Task: estimate the PET-OMat-S (machine-learned potential) result for HfCo6Sn (P4/mmm).
Answer: volume per atom 12.9 Å³ per atom